DFT results

Crystal, Space group, Theory, Remark, Result, experimental value
elpasolite cesium sodium iron chloride, -, HSE06+D3, -, maximum phonon frequency at Γ with the non-analytical term correction 310 cm^-1, -
pyrochlore neodymium zirconate, -, "PBEsol, harmonic, on the crystal relaxed again in that", -, maximum phonon frequency at Γ with the non-analytical term correction 742 cm^-1, -
wurtzite cadmium sulphide, -, r²SCAN+rVV10, -, maximum phonon frequency at Γ with the non-analytical term correction 300 cm^-1, "zone-centre LO phonon = 38 meV, or 306 cm⁻¹ (approximate value)"
B1 quicklime, -, r²SCAN+D4, -, maximum phonon frequency at Γ with the non-analytical term correction 570 cm^-1; zone-center LO phonon frequency 570 cm^-1, zone-centre LO phonon = 577 cm⁻¹
tetragonal yttrium phosphate, -, hybrid DFT (HSE06), -, maximum phonon frequency at Γ with the non-analytical term correction 1202 cm^-1, -
beta-manganese(II) sulfide, -, DFT (PBE), -, maximum phonon frequency at Γ with the non-analytical term correction 321 cm^-1; zone-center LO phonon frequency 321 cm^-1, -
zircon-type scandium phosphate, -, "PBEsol, harmonic, on the crystal relaxed again in that", -, maximum phonon frequency at Γ with the non-analytical term correction 1177 cm^-1, -
rocksalt chromium nitride, Fm-3m, rVV10, "the same as without the splitting, since it is a metal in rVV10", maximum phonon frequency at Γ with the non-analytical term correction 521 cm^-1, -
scheelite-type barium tungstate, -, DFT (r2SCAN), -, maximum phonon frequency at Γ with the non-analytical term correction 946 cm^-1, -
trigonal lithium hexafluorozirconate, -, r²SCAN+rVV10, -, maximum phonon frequency at Γ with the non-analytical term correction 643 cm^-1, -
wurtzite GaN, P63mc, r²SCAN+D3, -, maximum phonon frequency at Γ with the non-analytical term correction 746 cm^-1, "zone-centre LO phonon = 735 cm⁻¹ (wurtzite, 298 K)"
wurtzite aluminum nitride, -, B3LYP, -, maximum phonon frequency at Γ with the non-analytical term correction 922 cm^-1, "zone-centre LO phonon = 917 cm⁻¹ (wurtzite, E1)"